DFT results

compound & symmetry & case & theory & remark & result \\
\hline
Zr2Si3Ge & Amm2 & on the lattice of W2Si3Ge & BEEF-vdW & - & DOS within ~0.2 eV of EF 0.531 states/eV per atom \\
MgZnPt6 & #225 & -0.8% (111) biaxial strain & r2SCAN & - & DOS within ~0.2 eV of EF 0.855 states/eV per atom; E_strained − E_unstrained 2.384 meV/atom; mean biaxial stress (tension positive) -3.346 GPa \\
U2NiZnSn2 & #187 & - & HSE06 & - & DOS within ~0.2 eV of EF 0.518 states/eV per atom; spin polarization P close to the Fermi level 22.93 %; highest spin magnetic moment among all atomic sites 2.302 μB \\
Pt2Ni3Al5 & C2/m & +3% biaxial strain in the (001) plane & HSE06 & - & DOS within ~0.2 eV of EF 0.297 states/eV per atom; E_strained − E_unstrained 22.26 meV/atom; mean biaxial stress (tension positive) 8.531 GPa \\
ZrSn5Ga2O2 & #38 & - & HSE06 & doubtful & DOS within ~0.2 eV of EF 0.268 states/eV per atom \\
LaPtGe & #194 & using the LaCuGe cell parameters & PBEsol & - & DOS within ~0.2 eV of EF 0.947 states/eV per atom \\
Sr2Ag4Si3 & I-4m2 & - & PBEsol & doubtful & DOS within ~0.2 eV of EF 0.318 states/eV per atom \\
CaCoSb2 & P4/nmm & - & rMS-RPBEl & - & DOS within ~0.2 eV of EF 0.503 states/eV per atom; spin polarization P close to the Fermi level 1.85 %; highest spin magnetic moment among all atomic sites 0.721 μB \\
La3RhZn3Sn2 & P-62m & - & r2SCAN & - & DOS within ~0.2 eV of EF 0.365 states/eV per atom \\
TiHfCr & #74 & - & r2SCAN & - & DOS within ~0.2 eV of EF 1.556 states/eV per atom; G_VRH 16.36 GPa; Hill-averaged Young's modulus 47.23 GPa; Hill-averaged Poisson ratio 0.444; polycrystalline longitudinal elastic wave velocity vl 4.165 km s⁻¹; vt (polycrystal) 1.326 km s⁻¹ \\
CaLaSe2 & #123 & +0.75% (001) biaxial strain & PBEsol & - & DOS within ~0.2 eV of EF 0.351 states/eV per atom; average electron speed at the Fermi level 6.898 10⁵ m/s; E_strained − E_unstrained 1.398 meV/atom; mean biaxial stress (tension positive) 1.251 GPa \\
Ti4O5 & #87 & +2% uniaxial strain parallel to [001] & r2SCAN & - & DOS within ~0.2 eV of EF 0.401 states/eV per atom; E_strained − E_unstrained 5.295 meV/atom; applied uniaxial stress (σ > 0 for tension) 8.359 GPa \\
TiCo4Al3 & #139 & - & r2SCAN+rVV10 & - & DOS within ~0.2 eV of EF 0.479 states/eV per atom; spin polarization P close to the Fermi level 66.48 %; highest spin magnetic moment among all atomic sites 0.526 μB \\
Ti2I5Br & #38 & +1% (001) biaxial strain & LDA & - & DOS within ~0.2 eV of EF 0.969 states/eV per atom; E_strained − E_unstrained 1.609 meV/atom; mean biaxial stress (tension positive) 0.584 GPa \\
UBiTe & #129 & +1% (001) biaxial strain & r2SCAN & - & DOS within ~0.2 eV of EF 0.806 states/eV per atom; spin polarization P close to the Fermi level 78.65 %; highest spin magnetic moment among all atomic sites 2.722 μB; E_strained − E_unstrained 2.821 meV/atom; mean biaxial stress (tension positive) 1.377 GPa \\
Ca2TaO3 & #71 & at 8 GPa & PBEsol & - & DOS within ~0.2 eV of EF 0.357 states/eV per atom \\
BaSr2Hg4 & #71 & - & AM05 & - & DOS within ~0.2 eV of EF 0.652 states/eV per atom \\
Au2NiSn & #123 & - & PBEsol+SOC & - & DOS within ~0.2 eV of EF 0.642 states/eV per atom \\
K2NiH4 & #139 & - & MS0 & - & DOS within ~0.2 eV of EF 0.171 states/eV per atom \\
Cr3Ge & Fm-3m & -0.5% biaxial strain in the (111) plane & TASK & - & DOS within ~0.2 eV of EF 0.712 states/eV per atom; average electron speed at the Fermi level 2.978 10⁵ m/s; spin polarization P close to the Fermi level -3.43 %; highest spin magnetic moment among all atomic sites 3.223 μB \\
Hf2TiRu & #123 & -1.5% (001) biaxial strain & TPSS & - & DOS within ~0.2 eV of EF 1.188 states/eV per atom; average electron speed at the Fermi level 3.051 10⁵ m/s; mean biaxial stress (tension positive) -3.417 GPa \\
RuNiCoGa & F-43m & - & PBEsol & - & DOS within ~0.2 eV of EF 1.018 states/eV per atom; average electron speed at the Fermi level 1.949 10⁵ m/s; spin polarization P close to the Fermi level 15.37 %; highest spin magnetic moment among all atomic sites 1.114 μB \\
Ni3CuAl2 & #156 & biaxially strained by +2.4% in the (11-20) plane, cell otherwise fixed & LDA & - & DOS within ~0.2 eV of EF 0.722 states/eV per atom; E_strained − E_unstrained 16.50 meV/atom; mean biaxial stress (tension positive) 9.008 GPa \\
AuAlOSe & P4/nmm & - & OFR2 & - & DOS within ~0.2 eV of EF 0.189 states/eV per atom \\
Os4Au5 & I4/mmm & - & AM05 & - & DOS within ~0.2 eV of EF 0.842 states/eV per atom \\
Nb4W2Mo3 & #164 & - & SCAN+rVV10 & - & DOS within ~0.2 eV of EF 0.543 states/eV per atom \\
ScIrCoGe & #216 & - & HSE06 & - & DOS within ~0.2 eV of EF 0.256 states/eV per atom; spin polarization P close to the Fermi level 66.30 %; highest spin magnetic moment among all atomic sites 1.581 μB \\
Ta3VIr2 & #42 & - & r2SCAN & - & DOS within ~0.2 eV of EF 0.872 states/eV per atom \\
CaCoGe & #129 & - & HSE06 & - & DOS within ~0.2 eV of EF 0.418 states/eV per atom \\
RhNi3Al4 & #123 & - & rVV10 & - & DOS within ~0.2 eV of EF 0.523 states/eV per atom \\
WMn2AlB4 & #47 & using the CrMn2AlB4 cell parameters & OFR2 & - & DOS within ~0.2 eV of EF 0.439 states/eV per atom; spin polarization P close to the Fermi level 44.23 %; highest spin magnetic moment among all atomic sites 0.986 μB \\
ScNiCoGe & #216 & at 15 GPa & PBEsol & - & DOS within ~0.2 eV of EF 0.813 states/eV per atom; average electron speed at the Fermi level 2.982 10⁵ m/s \\